Within HSE06 (relaxed in HSE06), interstitial oxygen in amorphous InGaZnO4 (at a site where it rests at charge 0 as a peroxide ion, with O bonded to Ga at 2.05 Å, and O bonded to In at 2.15 Å, In at 2.21 Å, In at 2.65 Å, Fermi level at the conduction band minimum, against ½O2) (remark: a learned potential made the glass; not checked against measurements, and a related check on crystals missed; one site in one model) is found to have an energy of formation for charge state 0 of 1.03 eV, an energy of formation for charge state -1 of 0.57 eV and an energy of formation for charge state -2 of -0.48 eV.
Within r2SCAN+rVV10//rev-vdW-DF2, Ru(CH3C(O)CHC(CH2)O)(acac)2 adsorbed on Ru(0001) precovered with 15.7 Si per nm² (1.59 nm² cell, acac: acetylacetonate) (remark: the same calculation in rev-vdW-DF2 missed its lab check on clean surfaces; the search may have missed a lower arrangement of the layer) is found to have an E_f (vs. Ru(s), CH4(g), H2O(g), H2(g)) of 14.89 eV.
Within rev-vdW-DF2, CHNH2* on Mo(110) (remark: this method missed its lab check) is found to have a formation energy referenced to gas-phase CH4, NH3 and H2 of 0.26 eV.